PbHgTe2 in P3m1, sheet, 1 layer | PET-MAD-S 1.6+D3(BJ) (machine-learned potential) | cleavage energy E_cl: 0.27 J/m^2